At the harmonic transition-state theory on rev-vdW-DF2 level, Ta(NH3)Br* → TaBr* + NH3* on the N-terminated ε-TaN(10-11) surface (remark: this method missed its lab check on barriers; the barrier may be too low, as DFT didn't follow the whole path; the saddle is mainly another motion than the bond's breaking) shows a log10(k_1/s⁻¹), forward step, T = 200 °C of 9.1, a log10(k_1/s⁻¹), forward step, T = 300 °C of 9.7, a log10(k_1/s⁻¹), forward step, T = 400 °C of 10.1 and a log10 of the reverse rate constant in s⁻¹ at 300 °C, per site at unit coverages of 6.5.
According to harmonic transition-state theory on RPBE//rev-vdW-DF2, the reaction Ru(cyclo[CH2CHCHCHCHCH])* → Ru* + cyclo[CH2CHCHCHCHCH]* on Ru(0001) (remark: the path may rise further; only an estimate, as no saddle converged) has a log10(k_1/s⁻¹), forward step, T = 200 °C of 2.5, a log10(k_1/s⁻¹), forward step, T = 300 °C of 4.2, a log10(k_1/s⁻¹), forward step, T = 400 °C of 5.4 and a log10 of the reverse rate constant in s⁻¹ at 300 °C, per site at unit coverages of 1.2.
According to harmonic transition-state theory on RPBE//rev-vdW-DF2, the reaction CH2C(C)O* → CH2CO* + C* on Rh(111) has a log10(k_1/s⁻¹), forward step, T = 200 °C of 10.1, a log10(k_1/s⁻¹), forward step, T = 300 °C of 10.8, a log10(k_1/s⁻¹), forward step, T = 400 °C of 11.2 and a log10 of the reverse rate constant in s⁻¹ at 300 °C, per site at unit coverages of 7.7.
According to harmonic transition-state theory on optB88-vdW//rev-vdW-DF2, CH2CNC(ads) → CH2C(ads) + CN(ads) on Ni(111) (remark: the same calculation in rev-vdW-DF2 missed its lab check on barriers) has a log10(k_1/s⁻¹), forward step, T = 200 °C of 9.5, a log10(k_1/s⁻¹), forward step, T = 300 °C of 10.2, a log10(k_1/s⁻¹), forward step, T = 400 °C of 10.7 and a log10 of the reverse rate constant in s⁻¹ at 300 °C, per site at unit coverages of 4.2.
According to harmonic transition-state theory on rev-vdW-DF2, *SiHN(C(CH3)(NCH3))(CH3) dissociation to *Me-amd + *SiH on the Si termination of IrSi(011) (unit cell with b < a < c) (Me-amd: N,N'-dimethylacetamidinate) (remark: this method missed its lab check on barriers; the saddle has no imaginary mode on a rigid slab) has a log10(k_1/s⁻¹), forward step, T = 200 °C of 4.1, a log10(k_1/s⁻¹), forward step, T = 300 °C of 5.5, a log10(k_1/s⁻¹), forward step, T = 400 °C of 6.5 and a log10 of the reverse rate constant in s⁻¹ at 300 °C, per site at unit coverages of 8.7.
According to harmonic transition-state theory on RPBE//rev-vdW-DF2, SiHI* → SiI* + H* on Ru/Si-terminated RuSi(110) with the CsCl structure has a log10(k_1/s⁻¹), forward step, T = 200 °C of 10.5, a log10(k_1/s⁻¹), forward step, T = 300 °C of 11.0, a log10(k_1/s⁻¹), forward step, T = 400 °C of 11.3 and a log10 of the reverse rate constant in s⁻¹ at 300 °C, per site at unit coverages of 10.2.
According to harmonic transition-state theory on rev-vdW-DF2, the elementary step SiH2F* → SiHF* + H* at the Ni/Si-terminated (111) surface of NiSi (remark: this method missed its lab check on barriers) has a log10(k_1/s⁻¹), forward step, T = 200 °C of 8.7, a log10(k_1/s⁻¹), forward step, T = 300 °C of 9.3, a log10(k_1/s⁻¹), forward step, T = 400 °C of 9.8 and a log10 of the reverse rate constant in s⁻¹ at 300 °C, per site at unit coverages of 5.0.
At the harmonic transition-state theory on rev-vdW-DF2 level, CH3CHCHC* → CH2CHCHC* + H* on the Al-terminated RuAl(100) surface (remark: this method missed its lab check on barriers; the barrier may be too low, as DFT didn't follow the whole path) shows a log10(k_1/s⁻¹), forward step, T = 200 °C of 0.6, a log10(k_1/s⁻¹), forward step, T = 300 °C of 2.8, a log10(k_1/s⁻¹), forward step, T = 400 °C of 4.3 and a log10 of the reverse rate constant in s⁻¹ at 300 °C, per site at unit coverages of 5.1.
At the harmonic transition-state theory on r²SCAN+rVV10//rev-vdW-DF2 level, SiH3SiH2* + SiH3* formation from Si3H8* on the (210) plane of TiSi with a terminating Si layer (unit cell edges b < c < a) (remark: the same calculation in rev-vdW-DF2 missed its lab check on barriers; an adsorbate has partly split; it probably has a faster way to split) shows a log10(k_1/s⁻¹), forward step, T = 200 °C of 10.8, a log10(k_1/s⁻¹), forward step, T = 300 °C of 11.2 and a log10(k_1/s⁻¹), forward step, T = 400 °C of 11.4.
At the harmonic transition-state theory on r²SCAN+rVV10//rev-vdW-DF2 level, the reaction Si3H8* + Cl* → SiH3SiH2SiH2* + HCl* on Si-terminated NiSi2(111) (remark: the same calculation in rev-vdW-DF2 missed its lab check on barriers) shows a log10 of the forward reaction rate per site in s⁻¹ at unit coverages and 200 °C of -3.1, a log10 of the forward reaction rate per site in s⁻¹ at unit coverages and 300 °C of -0.4, a log10 of the forward reaction rate per site in s⁻¹ at unit coverages and 400 °C of 1.6 and a log10 of the reverse rate constant in s⁻¹ at 300 °C, per site at unit coverages of 4.7.
According to harmonic transition-state theory on optB88-vdW//rev-vdW-DF2, H transfer from adsorbed CH2NH to the Mo/Si-terminated tetragonal MoSi2(110) surface to give CHNH* and H* (remark: the same calculation in rev-vdW-DF2 missed its lab check on barriers) has a log10(k_1/s⁻¹), forward step, T = 200 °C of 7.7, a log10(k_1/s⁻¹), forward step, T = 300 °C of 8.7, a log10(k_1/s⁻¹), forward step, T = 400 °C of 9.4, a log10 of the reverse rate constant in s⁻¹ at 300 °C, per site at unit coverages of 6.7 and a log10 of the reaction probability per incident gas molecule at 300 °C of 0.0.
At the harmonic transition-state theory on RPBE//rev-vdW-DF2 level, SiHF3* dissociation to SiF3* + H* at the (111) surface of molybdenum (remark: it probably has a faster way to split; no saddle was found on the path; the reactant is unbound in this method, so this means little) shows a log10(k_1/s⁻¹), forward step, T = 200 °C of 13.0, a log10(k_1/s⁻¹), forward step, T = 300 °C of 13.1 and a log10(k_1/s⁻¹), forward step, T = 400 °C of 13.1.
At the harmonic transition-state theory on rev-vdW-DF2 level, the reaction Ti(NH2)(HF)F2* → Ti(NH2)F2* + HF* on N/Ti-terminated TiN(100) (remark: this method missed its lab check on barriers; freeing the products takes more than this barrier; a reactant or product has no intact minimum) shows a log10(k_1/s⁻¹), forward step, T = 200 °C of 9.5, a log10(k_1/s⁻¹), forward step, T = 300 °C of 10.1 and a log10(k_1/s⁻¹), forward step, T = 400 °C of 10.5.
According to harmonic transition-state theory on optB88-vdW//rev-vdW-DF2, the reaction cyclo[CH(O)CHCHCHCHCH]* → cyclo[CCHCH(O)CHCHCH]* + H* on Ir(111) (remark: the same calculation in rev-vdW-DF2 missed its lab check on barriers) has a log10(k_1/s⁻¹), forward step, T = 200 °C of 3.4, a log10(k_1/s⁻¹), forward step, T = 300 °C of 5.2, a log10(k_1/s⁻¹), forward step, T = 400 °C of 6.4 and a log10 of the reverse rate constant in s⁻¹ at 300 °C, per site at unit coverages of 8.8.
At the harmonic transition-state theory on r²SCAN+rVV10//rev-vdW-DF2 level, cleavage of Ni(CH2CHCH2)(CH2CCH2)* into Ni(CH2CHCH2)* and CH2CCH2* on δ-Ni2Si(100) terminated by Ni (axis convention b < a < c) (remark: the same calculation in rev-vdW-DF2 missed its lab check on barriers) shows a log10(k_1/s⁻¹), forward step, T = 200 °C of 8.6, a log10(k_1/s⁻¹), forward step, T = 300 °C of 9.3, a log10(k_1/s⁻¹), forward step, T = 400 °C of 9.8 and a log10 of the reverse rate constant in s⁻¹ at 300 °C, per site at unit coverages of 8.5.
At the harmonic transition-state theory on optB88-vdW//rev-vdW-DF2 level, the elementary step CO* → C* + O* on CoSi2(110) (Co/Si-terminated) (remark: the same calculation in rev-vdW-DF2 missed its lab check on barriers; a much lower path may exist) shows a log10(k_1/s⁻¹), forward step, T = 200 °C of -9.5, a log10(k_1/s⁻¹), forward step, T = 300 °C of -5.8, a log10(k_1/s⁻¹), forward step, T = 400 °C of -3.2, a log10 of the reverse rate constant in s⁻¹ at 300 °C, per site at unit coverages of -6.0 and a log10 of the reaction probability per incident gas molecule at 300 °C of -7.1.
At the harmonic transition-state theory on rev-vdW-DF2 level, the reaction between adsorbed NH3 and adsorbed O giving adsorbed NH2 and adsorbed OH on Si-terminated C49-TiSi2(021) (indexed with a < c < b) (remark: this method missed its lab check on barriers) shows a log10 of the forward reaction rate per site in s⁻¹ at unit coverages and 200 °C of 10.8, a log10 of the forward reaction rate per site in s⁻¹ at unit coverages and 300 °C of 11.1, a log10 of the forward reaction rate per site in s⁻¹ at unit coverages and 400 °C of 11.3 and a log10 of the reverse rate constant in s⁻¹ at 300 °C, per site at unit coverages of 5.5.
According to harmonic transition-state theory on RPBE//rev-vdW-DF2, WOF(ads) → WF(ads) + O(ads) on Si-terminated tetragonal WSi2(112) has a log10(k_1/s⁻¹), forward step, T = 200 °C of 1.4, a log10(k_1/s⁻¹), forward step, T = 300 °C of 3.5 and a log10(k_1/s⁻¹), forward step, T = 400 °C of 4.9.
At the harmonic transition-state theory on RPBE//rev-vdW-DF2 level, the elementary step CHNH* → HCN* + H* on the Al-terminated (110) surface of γ-TiAl shows a log10(k_1/s⁻¹), forward step, T = 200 °C of 9.3, a log10(k_1/s⁻¹), forward step, T = 300 °C of 10.0, a log10(k_1/s⁻¹), forward step, T = 400 °C of 10.5 and a log10 of the reverse rate constant in s⁻¹ at 300 °C, per site at unit coverages of 2.5.
According to harmonic transition-state theory on RPBE//rev-vdW-DF2, Si2Cl6(ads) → 2 SiCl3(ads) on PtSi(011) (Si termination, cell axes b < a < c) (remark: DFT didn't follow the whole path; the reactant is unbound in this method, so this means little) has a log10(k_1/s⁻¹), forward step, T = 200 °C of 2.5, a log10(k_1/s⁻¹), forward step, T = 300 °C of 4.2 and a log10(k_1/s⁻¹), forward step, T = 400 °C of 5.4.
According to harmonic transition-state theory on optB88-vdW//rev-vdW-DF2, CCN* → C2* + N* on the Al-terminated Al3Ta(110) surface (remark: the same calculation in rev-vdW-DF2 missed its lab check on barriers) has a log10(k_1/s⁻¹), forward step, T = 200 °C of -1.6, a log10(k_1/s⁻¹), forward step, T = 300 °C of 0.9, a log10(k_1/s⁻¹), forward step, T = 400 °C of 2.7 and a log10 of the reverse rate constant in s⁻¹ at 300 °C, per site at unit coverages of 3.2.
According to harmonic transition-state theory on optB88-vdW//rev-vdW-DF2, CH3C(O)CHC(O)O* dissociation to CH3C(O)CHCO* + O* at the (111) surface of copper (remark: the same calculation in rev-vdW-DF2 missed its lab check on barriers) has a log10(k_1/s⁻¹), forward step, T = 200 °C of 1.9, a log10(k_1/s⁻¹), forward step, T = 300 °C of 4.0, a log10(k_1/s⁻¹), forward step, T = 400 °C of 5.5 and a log10 of the reverse rate constant in s⁻¹ at 300 °C, per site at unit coverages of 11.0.
According to harmonic transition-state theory on optB88-vdW//rev-vdW-DF2, the reaction of surface-bound Mo(NH2)Cl4 with one hydrogen adatom that leaves Mo(NH2)Cl3 and HCl adsorbed on the Mo/N-terminated (001) face of beta-phase Mo2N (remark: the same calculation in rev-vdW-DF2 missed its lab check on barriers; only an estimate, as no saddle converged) has a log10 of the forward reaction rate per site in s⁻¹ at unit coverages and 200 °C of -4.2, a log10 of the forward reaction rate per site in s⁻¹ at unit coverages and 300 °C of -1.0, a log10 of the forward reaction rate per site in s⁻¹ at unit coverages and 400 °C of 1.2 and a log10 of the reverse rate constant in s⁻¹ at 300 °C, per site at unit coverages of 8.7.
According to harmonic transition-state theory on r²SCAN+rVV10//rev-vdW-DF2, the reaction ScCl* → Sc* + Cl* on Al/Sc-terminated Al3Sc(111) precovered with 13.8 Al per nm² (in-plane cell area 1.16 nm²) (remark: the same calculation in rev-vdW-DF2 missed its lab check on clean surfaces' barriers) has a log10(k_1/s⁻¹), forward step, T = 200 °C of -3.6, a log10(k_1/s⁻¹), forward step, T = 300 °C of -0.8, a log10(k_1/s⁻¹), forward step, T = 400 °C of 1.1 and a log10 of the reverse rate constant in s⁻¹ at 300 °C, per site at unit coverages of 11.4.
According to harmonic transition-state theory on optB88-vdW//rev-vdW-DF2, scission of surface-bound CH3C into surface-bound CH3 and a carbon adatom on Pt(111) (remark: the same calculation in rev-vdW-DF2 missed its lab check on barriers) has a log10(k_1/s⁻¹), forward step, T = 200 °C of -6.3, a log10(k_1/s⁻¹), forward step, T = 300 °C of -2.9, a log10(k_1/s⁻¹), forward step, T = 400 °C of -0.5 and a log10 of the reverse rate constant in s⁻¹ at 300 °C, per site at unit coverages of 3.9.
At the harmonic transition-state theory on r²SCAN+rVV10//rev-vdW-DF2 level, the reaction BHOC(CH3)(CHC(CH3)(O))* → BOC(CH3)(CHC(CH3)(O))* + H* on Co(0001) (remark: the same calculation in rev-vdW-DF2 missed its lab check on barriers) shows a log10(k_1/s⁻¹), forward step, T = 200 °C of 8.2, a log10(k_1/s⁻¹), forward step, T = 300 °C of 9.2, a log10(k_1/s⁻¹), forward step, T = 400 °C of 9.9 and a log10 of the reverse rate constant in s⁻¹ at 300 °C, per site at unit coverages of 8.8.
At the harmonic transition-state theory on r²SCAN+rVV10//rev-vdW-DF2 level, the elementary step CH3CH(C)CH3* → CH3C(C)CH3* + H* at the Al/Co-terminated (110) surface of CoAl (remark: the same calculation in rev-vdW-DF2 missed its lab check on barriers; the slab's lower magnetic state isn't used) shows a log10(k_1/s⁻¹), forward step, T = 200 °C of 8.5, a log10(k_1/s⁻¹), forward step, T = 300 °C of 9.3, a log10(k_1/s⁻¹), forward step, T = 400 °C of 9.9 and a log10 of the reverse rate constant in s⁻¹ at 300 °C, per site at unit coverages of 4.8.
According to harmonic transition-state theory on optB88-vdW//rev-vdW-DF2, SiH3OCH3* → SiH2OCH3* + H* on the Si-terminated TaSi2(10-12) surface (remark: the same calculation in rev-vdW-DF2 missed its lab check on barriers) has a log10(k_1/s⁻¹), forward step, T = 200 °C of 10.5, a log10(k_1/s⁻¹), forward step, T = 300 °C of 10.8, a log10(k_1/s⁻¹), forward step, T = 400 °C of 11.0 and a log10 of the reaction probability per incident gas molecule at 300 °C of 0.0.
According to harmonic transition-state theory on rev-vdW-DF2, Al(C2H5)2* + IrCl(CO)3* → Al(C2H5)2Cl* + Ir(CO)3* on IrAl(110) (Al/Ir termination) (remark: this method missed its lab check on barriers; only an estimate, as no saddle converged) has a log10 of the forward reaction rate per site in s⁻¹ at unit coverages and 200 °C of 13.0, a log10 of the forward reaction rate per site in s⁻¹ at unit coverages and 300 °C of 13.1, a log10 of the forward reaction rate per site in s⁻¹ at unit coverages and 400 °C of 13.1 and a log10 of the reverse rate constant in s⁻¹ at 300 °C, per site at unit coverages of 5.6.